Computed values

At the SCAN+rVV10 level, TaSnTiS6 (space group No. 156) (remark: doubtful: it includes the strain energy of another functional's geometry) shows a formation energy of -1.05 eV per atom.
According to AM05, Ca2LaAg2Ga7 (space group R-3m) (remark: doubtful: it includes the strain energy of another functional's geometry) has a formation energy of -0.46 eV per atom.
According to r²SCAN+D4, C4Cl2F6Te (space group C2/c) has a formation energy of -0.92 eV per atom.
According to r²SCAN, Ru5PdGe3 (space group No. 38) has a formation energy of -0.02 eV per atom.
At the r²SCAN level, PbSi3C2Ge2 (space group P-4m2) shows a formation energy of 0.10 eV per atom.
According to GGA-PBEsol, SnGe8Si3 (space group No. 156) has a formation energy of 0.06 eV per atom.
According to r²SCAN, In4SiGeS10 (space group No. 1) has a formation energy of -0.59 eV per atom.
According to DFT-LDA, Tl2Te5 (space group No. 15) (remark: doubtful: it includes the strain energy of another functional's geometry) has a formation energy of 0.03 eV per atom.
At the MACE-MPA-0 (machine-learned potential) level, UPt2In (space group Fm-3m) (remark: not the ground state) shows a formation energy of -0.58 eV per atom.
At the r²SCAN level, WNiAl (space group Cmmm) shows a formation energy of -0.15 eV per atom.
At the GGA-PBEsol level, Bi2AlBa7O2 (space group No. 139) shows a formation energy of -1.34 eV per atom.
According to r²SCAN+D3(BJ), Sn2TiTe6 (space group No. 148) (R-3 ordered phase, 33% dissimilar pairs) has a formation energy of -0.34 eV per atom.
At the r²SCAN level, La2Fe4AsPN2 (space group Amm2) (spins ferromagnetic) (remark: doubtful: it includes the strain energy of another functional's geometry) shows a formation energy of -0.63 eV per atom.
At the GGA-PBEsol level, CaAg2PbSSe3 (space group P1) shows a formation energy of -0.54 eV per atom.
According to WC, NbSrPS2 (space group No. 123) (remark: doubtful: it includes the strain energy of another functional's geometry) has a formation energy of -1.06 eV per atom.
At the rev-vdW-DF2 level, Ga4Al3As7 (space group C2) (C2 order with 62% unlike pairs) (remark: doubtful: it includes the strain energy of another functional's geometry) shows a formation energy of -0.39 eV per atom.
According to BLYP, Mg4ScSe5 (space group I4/mmm) (remark: doubtful: it includes the strain energy of another functional's geometry) has a formation energy of -1.40 eV per atom.
At the MACE-MPA-0 (machine-learned potential) level, Cr3W3C2N4 (space group No. 156) shows a formation energy of -0.11 eV per atom.
At the HSE level, BiTlKH (space group No. 156) shows a formation energy of -0.11 eV per atom.
At the PET-MAD-S 1.6 (machine-learned potential) level, Ba3GeAlSn2 (space group No. 44) shows a formation energy of -0.71 eV per atom.
According to GGA-PBEsol, PtLaGe2 (space group No. 63) has a formation energy of -0.98 eV per atom.
At the PET-OMat-S (machine-learned potential) level, Ce3Co2Zn2 (space group C2/m) shows a formation energy of -0.23 eV per atom.
At the MACE-MPA-0 (machine-learned potential) level, Ta2Ge3 (space group C2/m) shows a formation energy of -0.12 eV per atom.
According to SevenNet-0 (machine-learned potential), Ge2Si (space group No. 189) has a formation energy of 0.33 eV per atom.